compound  symmetry  system  theory  remark  result
ordered CoPTe0.25Se0.75  Pc  -  r2SCAN  -  transverse speed of sound in a polycrystal 4.029 km/s; elastic Debye temperature 532.4 K
Fe-Ir-Ni compound FeIr2Ni8  C2/m  (100) facet, 12.3-Å-thick slab  BLYP  doubtful: it includes the strain energy of another functional's geometry  surface energy 2.32 J/m²